formula; symmetry; theory; bulk modulus B_0 [GPa]
orthorhombic lithium antimonate (LiSbO3); Pnna; DFT-r2SCAN; 116